Calculated properties

Task: estimate the DFT (PBEsol) result for substitutional Ni on the Al site in ScAlO₃ perovskite (1/8 substitution).
Answer: calculated energy gap between occupied and unoccupied states 0.375 eV

Task: estimate the HSE06+D3 result for HfSnS4 (space group C2/c).
Answer: calculated band gap E_g 1.7 eV

Task: estimate the HSE06 hybrid DFT result for substitutional Cd on the Ga site in rhombohedral LaPdGaAl (space group R3m) (1/8 substitution).
Answer: DOS within ~0.4 eV of E_F 0.538 states/eV per atom

Task: estimate the LDA+SOC result for the trigonal PdAuSb₂ (10-10) surface (space group P-3m1) (film thickness 14.7 Å).
Answer: surface energy 0.8 J m-2

Q: What does r2SCAN meta-GGA give for a neutral vacancy on the Zn sublattice (6-fold site) in monoclinic Zn₄SnGeO₈ (space group C2/m) (28-atom simulation cell, with respect to the elemental phases)?
A: The E_form is 5.9 eV.

Task: estimate the r2SCAN+D3(BJ) result for triclinic NbMo₃Se₆Te₂ (space group P1).
Answer: a 3.363 angstrom, b-axis lattice constant 5.873 angstrom and c-axis length 13.85 angstrom

Q: What does HSEsol+SOC give for Ba5Zn3Cd3 (space group P-6m2)?
A: The DOS within ~0.4 eV of E_F is 0.767 states/eV per atom.

Q: What does r2SCAN+rVV10 give for a neutral Fe-on-Mn antisite in tetragonal MnFeAl₂ (space group I-4m2) (36-atom simulation cell, with respect to the elemental phases) (remark: doubtful: it includes the strain energy of another functional's geometry)?
A: The E_form is 0.2 eV.

Q: What does DFT (PBEsol) give for the hexagonal Ta₂CoAl₃ (10-10) surface (space group P6₃/mmc) (film thickness 4.4 Å)?
A: The WF is 4.1 eV.

Task: estimate the BEEF-vdW result for the (11-20) surface of Ir3Co (space group R-3m) (4.0 Å film).
Answer: calculated band gap E_g 0.0 eV

Q: What does r2SCAN+rVV10 give for Zn substituting for Co (site 1 of 6) in Co6Ni7Cu (space group P3m1) (16.7% Zn)?
A: The DOS within ~0.4 eV of E_F is 0.846 states/eV per atom, the degree of spin polarisation around E_F is -62.88 %, the net spin magnetization integrated over the cell is 13.5 μB and the largest local magnetic moment (spin contribution) is 1.988 μB.

Measurements on undoped ScCuO2 (phase not stated) find an optical gap of 3.3 eV.
Q: What does HSE06 hybrid DFT give for substitutional Gd on the Sc site in 2H-ScCuO₂ (1/8 substitution)?
A: The calculated widest band gap in the vicinity of the Fermi level is 3.540 eV, the calculated energy gap between occupied and unoccupied states is 3.540 eV, the net spin magnetization integrated over the cell is 7 μB and the largest local magnetic moment (spin contribution) is 6.846 μB.

Task: estimate the HISS result for the monoclinic AuAlS₂ (110) surface (space group P2/c) (film thickness 6.3 Å).
Answer: conduction band minimum below the vacuum level 3.6 eV

Task: estimate the r2SCAN+rVV10 result for the tetragonal V₃Fe₂ (101) surface (space group P4/mmm) (film thickness 11.2 Å) (remark: doubtful).
Answer: DOS within ~0.2 eV of E_F 0.767 states/eV per atom, degree of spin polarisation around E_F 5.41 % and largest local magnetic moment (spin contribution) 2.924 μB

Q: What does r2SCAN meta-GGA give for substitutional vanadium on the Cu site in θ-Al₂Cu (space group I4/mcm) (6.25% V doping)?
A: The a is 6.042 angstrom, the c-axis length is 4.772 angstrom, the average of the 10 shortest interatomic distances from the doping site is 2.556 angstrom and the ΔV/V (per-atom volumes) is 0.820 %.

Q: What does r2SCAN meta-GGA give for substitutional Zn on the Ag site in chalcopyrite AgAlTe₂ (1/8 substitution)?
A: The a is 6.397 angstrom, the c-axis length is 12.03 angstrom, the average of the 4 shortest interatomic distances from the doping site is 2.713 angstrom and the ΔV/V (per-atom volumes) is 0.132 %.

Task: estimate the r2SCAN meta-GGA result for the tetragonal Y₃Rh₂Sn (101) surface (space group P4/mmm) (film thickness 9.7 Å).
Answer: surface energy 1.4 J m-2

Task: estimate the vdW-DF2 result for substitutional C on the P site in orthorhombic Rb₂Mg₃GeP₄ (space group C222) (1/16 substitution) (remark: doubtful: it includes the strain energy of another functional's geometry).
Answer: substitution energy 3.1 eV

Task: estimate the WC result for ZnC4H4O4 (space group C2).
Answer: calculated widest band gap in the vicinity of the Fermi level 5.170 eV and calculated energy gap between occupied and unoccupied states 5.170 eV

Task: estimate the r2SCAN meta-GGA result for the (110) surface of V5Cr4 (space group I4/mmm) (12.3 Å film).
Answer: DOS within ~0.2 eV of E_F 1.012 states/eV per atom

Task: estimate the r2SCAN meta-GGA result for substitutional P on the B site in hexagonal Ru₇B₃ (space group P6₃mc) (1/12 substitution).
Answer: substitution energy 0.1 eV

Q: What does HSE06 hybrid DFT give for a film with its surfaces parallel to the (10-10) planes of ZrNi₂Si (~10 Å thick, indexed on the ordered crystal's axes)?
A: The calculated band gap E_g is 0.0 eV.

Q: What does DFT (PBEsol) give for a neutral Ga-on-B antisite in rhombohedral GaBSb₂ (space group R3m) (supercell size: 28 atoms)?
A: The DOS within ~0.4 eV of E_F is 0.104 states/eV per atom.

Q: What does DFT-LDA give for substitutional Sn on the Ge site in hexagonal TiNi₃Ge₂ (space group P6₃/mmc) (1/12 substitution)?
A: The DOS within ~0.4 eV of E_F is 0.714 states/eV per atom.